Computed values

DFT-r2SCAN predicts that V₃Hf₄Ga (No. 47) (remark: doubtful) has an E_f of -0.15 eV per atom. TM gives VSn2PtS8 (P-3m1) (spins ferromagnetic) (remark: doubtful: it includes the strain energy of another functional's geometry) an E_f of -0.58 eV per atom. DFT-PBEsol gives Ta₂Ru (No. 164) an E_f of -0.28 eV per atom. SCAN+rVV10 gives Sr₂CdH₆ (No. 139) an E_f of -0.40 eV per atom. DFT-PBEsol predicts that SrBa₃Au₄ (No. 156) has an E_f of -0.58 eV per atom. r²SCAN+D3(BJ) gives Cd₅Hg₃Se₆Te₂ (No. 160) an E_f of -0.49 eV per atom. DFT-PBEsol gives Mg3Pb3Se5Te (P3m1) an E_f of -0.70 eV per atom. MACE-MPA-0 (machine-learned potential) predicts that Mg₄P₂BrCl (No. 82) has an E_f of -0.94 eV per atom.